Simulation summary

According to HSE06 on r2SCAN+rVV10 geometries, non-polar orthorhombic (Pbcn) HfO2 with Ce on 6.25% of the cation sites, with the dopants filling adjacent cation planes in turn, normal to the polar phase's b axis (unstrained Hf30Ce2O64 supercell) (remark: not checked against measurements) has a highest occupied energy level vs. that of the polar Pca2_1 polymorph, aligned on the anions of -0.36 eV and a conduction band edge relative to that of the polar Pca21 phase, with levels aligned at the anions of -0.15 eV.

According to HSE06 on r2SCAN+rVV10 geometries, non-polar orthorhombic (Pbcn) Hf0.5Zr0.5O2 with Sc on 6.25% of the cation sites, compensating vacancies on 1.56% of the O sites and uncompensated vacancies on 1.56% of the O sites (zero stress, one Hf15Zr15Sc2O62 special quasirandom structure (SQS)) (remark: not checked against measurements; an electronic state is unsure) has a highest occupied energy level vs. that of the polar Pca2_1 polymorph, aligned on the anions of -0.23 eV and a conduction band edge relative to that of the polar Pca21 phase, with levels aligned at the anions of -0.41 eV.

At the HSE06 on r2SCAN+rVV10 geometries level, Lu,Nb co-doped antipolar orthorhombic Pbca ZrO2 with 6.25% Lu and 6.25% Nb on the cation sites (zero stress, one Zr28Lu2Nb2O64 special quasirandom structure (SQS)) (remark: not checked against measurements) shows a highest occupied energy level vs. that of the polar Pca2_1 polymorph, aligned on the anions of -0.13 eV and a conduction band edge relative to that of the polar Pca21 phase, with levels aligned at the anions of -0.10 eV.

At the HSE06 on r2SCAN+rVV10 geometries level, antipolar orthorhombic (Pbca) ZrO2 with La on 12.5% of the cation sites and compensating vacancies on 3.12% of the O sites, with the dopants clustered on neighbouring sites (stress-free, Zr28La4O62 cell) (remark: not checked against measurements; the polar phase is strongly distorted) shows a highest occupied energy level vs. that of the polar Pca2_1 polymorph, aligned on the anions of 0.10 eV and a conduction band edge relative to that of the polar Pca21 phase, with levels aligned at the anions of 0.14 eV.

At the HSE06 on r2SCAN+rVV10 geometries level, Lu/Nb co-doped orthorhombic Pbcn HfO2 with 3.12% Lu and 3.12% Nb on the cation sites (zero stress, one Hf30LuNbO64 special quasirandom structure (SQS)) (remark: not checked against measurements) shows a highest occupied energy level vs. that of the polar Pca2_1 polymorph, aligned on the anions of -0.37 eV and a conduction band edge relative to that of the polar Pca21 phase, with levels aligned at the anions of 0.21 eV.

At the HSE06 on r2SCAN+rVV10 geometries level, Lu/Ta co-doped orthorhombic Pbcn Hf0.5Zr0.5O2 with 12.5% Lu and 12.5% Ta on the cation sites (zero stress, one Hf12Zr12Lu4Ta4O64 special quasirandom structure (SQS)) (remark: not checked against measurements) shows a highest occupied energy level vs. that of the polar Pca2_1 polymorph, aligned on the anions of -0.34 eV and a conduction band edge relative to that of the polar Pca21 phase, with levels aligned at the anions of 0.24 eV.

At the HSE06 on r2SCAN+rVV10 geometries level, antipolar o-ZrO2 (Pbca) with 6.25% Mn cation substitution compensated by 3.12% vacancies on the O sublattice (zero stress, one Zr30Mn2O62 special quasirandom structure (SQS)) (remark: not checked against measurements) shows a highest occupied energy level vs. that of the polar Pca2_1 polymorph, aligned on the anions of -0.20 eV and a conduction band edge relative to that of the polar Pca21 phase, with levels aligned at the anions of -0.06 eV.

At the HSE06 on r2SCAN+rVV10 geometries level, antipolar orthorhombic (Pbca) Hf0.5Zr0.5O2 with Al on 6.25% of the cation sites and compensating vacancies on 1.56% of the O sites (stress-free, one quasi-random Hf15Zr15Al2O63 cell) (remark: not checked against measurements) shows a highest occupied energy level vs. that of the polar Pca2_1 polymorph, aligned on the anions of 0.02 eV and a conduction band edge relative to that of the polar Pca21 phase, with levels aligned at the anions of 0.17 eV.

At the HSE06 on r2SCAN+rVV10 geometries level, Hf0.5Zr0.5O2 with the monoclinic P21/c structure and 3.12% cationic substitution by C (zero stress, one Zr16Hf15CO64 special quasirandom structure (SQS)) (remark: not checked against measurements) shows a highest occupied energy level vs. that of the polar Pca2_1 polymorph, aligned on the anions of 0.04 eV and a conduction band edge relative to that of the polar Pca21 phase, with levels aligned at the anions of 0.06 eV.

According to HSE06 on r2SCAN+rVV10 geometries, Ge-doped antipolar orthorhombic Pbca Hf0.5Zr0.5O2 with 18.8% of the cation sites occupied by Ge (zero stress, one Hf13Zr13Ge6O64 special quasirandom structure (SQS)) (remark: not checked against measurements; the polar phase is strongly distorted) has a highest occupied energy level vs. that of the polar Pca2_1 polymorph, aligned on the anions of 0.26 eV and a conduction band edge relative to that of the polar Pca21 phase, with levels aligned at the anions of -0.14 eV.

According to HSE06 on r2SCAN+rVV10 geometries, Al,Ta co-doped antipolar orthorhombic Pbca HfO2 with 3.12% Al and 3.12% Ta on the cation sites (zero stress, one Hf30AlTaO64 special quasirandom structure (SQS)) (remark: not checked against measurements) has a highest occupied energy level vs. that of the polar Pca2_1 polymorph, aligned on the anions of -0.07 eV and a conduction band edge relative to that of the polar Pca21 phase, with levels aligned at the anions of -0.04 eV.

At the HSE06 on r2SCAN+rVV10 geometries level, non-polar orthorhombic (Pbcn) Hf0.5Zr0.5O2 with Y on 6.25% of the cation sites and Ta on 6.25% of the cation sites (stress-free, one quasi-random Hf14Zr14Y2Ta2O64 cell) (remark: not checked against measurements) shows a highest occupied energy level vs. that of the polar Pca2_1 polymorph, aligned on the anions of -0.36 eV and a conduction band edge relative to that of the polar Pca21 phase, with levels aligned at the anions of 0.15 eV.

According to HSE06 on r2SCAN+rVV10 geometries, Y-Ta co-doped m-ZrO2 (P21/c), 3.12 cat% Y and 3.12 cat% Ta (zero stress, one Zr30YTaO64 special quasirandom structure (SQS)) (remark: not checked against measurements) has a highest occupied energy level vs. that of the polar Pca2_1 polymorph, aligned on the anions of -0.01 eV and a conduction band edge relative to that of the polar Pca21 phase, with levels aligned at the anions of -0.13 eV.

At the HSE06 on r2SCAN+rVV10 geometries level, non-polar orthorhombic (Pbcn) HfO2 with Zr on 50% of the cation sites, with the dopants filling adjacent cation planes in turn, normal to the polar phase's a axis (unstrained Hf16Zr16O64 supercell) (remark: not checked against measurements) shows a highest occupied energy level vs. that of the polar Pca2_1 polymorph, aligned on the anions of -0.43 eV and a conduction band edge relative to that of the polar Pca21 phase, with levels aligned at the anions of 0.12 eV.

At the HSE06 on r2SCAN+rVV10 geometries level, antipolar o-HfO2 (Pbca) doped with 3.12 cat.% V and with N on 1.56% of the anion sites (zero stress, one Hf31VO63N special quasirandom structure (SQS)) (remark: not checked against measurements) shows a highest occupied energy level vs. that of the polar Pca2_1 polymorph, aligned on the anions of -0.07 eV and a conduction band edge relative to that of the polar Pca21 phase, with levels aligned at the anions of 0.07 eV.

At the HSE06 on r2SCAN+rVV10 geometries level, Pbca ZrO2 doped with 6.25% La on the cation sublattice, with 1.56% charge-compensating plus 1.56% uncompensated vacancies on the O sublattice (zero stress, one Zr30La2O62 special quasirandom structure (SQS)) (remark: not checked against measurements) shows a highest occupied energy level vs. that of the polar Pca2_1 polymorph, aligned on the anions of 0.09 eV and a conduction band edge relative to that of the polar Pca21 phase, with levels aligned at the anions of 0.10 eV.

According to HSE06 on r2SCAN+rVV10 geometries, Gd,Ce-codoped m-HfO2 (P21/c), 6.25% Gd and 3.12% Ce per cation site, compensating V_O on 1.56% of O sites (zero stress, one Hf29Gd2CeO63 special quasirandom structure (SQS)) (remark: not checked against measurements; 4f levels left out) has a highest occupied energy level vs. that of the polar Pca2_1 polymorph, aligned on the anions of 0.04 eV and a conduction band edge relative to that of the polar Pca21 phase, with levels aligned at the anions of 0.07 eV.

According to HSE06 on r2SCAN+rVV10 geometries, antipolar orthorhombic (Pbca) ZrO2 with Lu on 18.8% of the cation sites and compensating vacancies on 4.69% of the O sites (stress-free, one quasi-random Zr26Lu6O61 cell) (remark: not checked against measurements; the polar phase is strongly distorted; a more distorted form of the stress-free antipolar phase is lower) has a highest occupied energy level vs. that of the polar Pca2_1 polymorph, aligned on the anions of -0.10 eV and a conduction band edge relative to that of the polar Pca21 phase, with levels aligned at the anions of -0.06 eV.

According to HSE06 on r2SCAN+rVV10 geometries, antipolar orthorhombic (Pbca) HfO2 with Gd on 3.12% of the cation sites and Ta on 3.12% of the cation sites (stress-free, one quasi-random Hf30GdTaO64 cell) (remark: not checked against measurements; 4f levels left out) has a highest occupied energy level vs. that of the polar Pca2_1 polymorph, aligned on the anions of -0.13 eV and a conduction band edge relative to that of the polar Pca21 phase, with levels aligned at the anions of -0.05 eV.

According to HSE06 on r2SCAN+rVV10 geometries, non-polar orthorhombic (Pbcn) Hf0.5Zr0.5O2 with Sn on 12.5% of the cation sites (stress-free, one quasi-random Hf14Zr14Sn4O64 cell) (remark: not checked against measurements) has a highest occupied energy level vs. that of the polar Pca2_1 polymorph, aligned on the anions of -0.37 eV and a conduction band edge relative to that of the polar Pca21 phase, with levels aligned at the anions of 0.02 eV.

According to HSE06 on r2SCAN+rVV10 geometries, P42/nmc-phase HfO2 whose cation sites are 12.5% Dy and whose O sites are 3.12% vacant, the vacancies compensating the dopant (zero stress, one Hf28Dy4O62 special quasirandom structure (SQS)) (remark: not checked against measurements; the tetragonal cell is distorted, and is tetragonal only on average; 4f levels left out) has a highest occupied energy level vs. that of the polar Pca2_1 polymorph, aligned on the anions of 0.02 eV and a conduction band edge relative to that of the polar Pca21 phase, with levels aligned at the anions of 0.62 eV.

According to HSE06 on r2SCAN+rVV10 geometries, tetragonal (P42/nmc) Hf0.5Zr0.5O2 doped with Al on 6.25% of the cation sites, with compensating vacancies on 1.56% and uncompensated vacancies on 1.56% of the O sites (zero stress, one Hf15Zr15Al2O62 special quasirandom structure (SQS)) (remark: not checked against measurements) has a highest occupied energy level vs. that of the polar Pca2_1 polymorph, aligned on the anions of 0.46 eV and a conduction band edge relative to that of the polar Pca21 phase, with levels aligned at the anions of 0.54 eV.

At the HSE06 on r2SCAN+rVV10 geometries level, non-polar orthorhombic (Pbcn) HfO2 with Ca on 3.12% of the cation sites and compensating vacancies on 1.56% of the O sites (stress-free, one quasi-random Hf31CaO63 cell) (remark: not checked against measurements) shows a highest occupied energy level vs. that of the polar Pca2_1 polymorph, aligned on the anions of -0.29 eV and a conduction band edge relative to that of the polar Pca21 phase, with levels aligned at the anions of -0.20 eV.

At the HSE06 on r2SCAN+rVV10 geometries level, Gd/Ta co-doped tetragonal HfO2 (P42/nmc) with 6.25% Gd and 6.25% Ta on the cation sites (zero stress, one Hf28Gd2Ta2O64 special quasirandom structure (SQS)) (remark: not checked against measurements; the tetragonal cell is distorted, and is tetragonal only on average; 4f levels left out) shows a highest occupied energy level vs. that of the polar Pca2_1 polymorph, aligned on the anions of -0.10 eV and a conduction band edge relative to that of the polar Pca21 phase, with levels aligned at the anions of 0.02 eV.

According to HSE06 on r2SCAN+rVV10 geometries, Hf0.5Zr0.5O2 in the antipolar Pbca phase with Sn substituting on 6.25% of cation sites and uncompensated V_O on 1.56% of O sites (zero stress, one Hf15Zr15Sn2O63 special quasirandom structure (SQS)) (remark: not checked against measurements) has a highest occupied energy level vs. that of the polar Pca2_1 polymorph, aligned on the anions of 0.04 eV and a conduction band edge relative to that of the polar Pca21 phase, with levels aligned at the anions of -0.08 eV.

At the HSE06 on r2SCAN+rVV10 geometries level, In/Nb co-doped orthorhombic Pbcn HfO2 with 6.25% In and 6.25% Nb on the cation sites (zero stress, one Hf28In2Nb2O64 special quasirandom structure (SQS)) (remark: not checked against measurements) shows a highest occupied energy level vs. that of the polar Pca2_1 polymorph, aligned on the anions of -0.35 eV and a conduction band edge relative to that of the polar Pca21 phase, with levels aligned at the anions of 0.16 eV.

According to HSE06 on r2SCAN+rVV10 geometries, tetragonal (P42/nmc) HfO2 with Al on 12.5% of the cation sites and compensating vacancies on 3.12% of the O sites, with the dopants filling adjacent cation planes in turn, normal to the polar phase's b axis (stress-free, Hf28Al4O62 cell) (remark: not checked against measurements) has a highest occupied energy level vs. that of the polar Pca2_1 polymorph, aligned on the anions of 0.11 eV and a conduction band edge relative to that of the polar Pca21 phase, with levels aligned at the anions of 0.36 eV.